First-principles data

formula & case & method & remark & mean Bader charge of Zr [e] \\
\hline
La-doped tetragonal (P42/nmc) Hf$_{0.75}$Zr$_{0.25}$O$_2$ with La on 6.25% of cation sites and compensating vacancies on 1.56% of O sites & fully relaxed, single Hf$_{23}$Zr$_7$La$_2$O$_{63}$ SQS & r2SCAN+rVV10 & the tetragonal cell is distorted, and is tetragonal only on average & 2.69 \\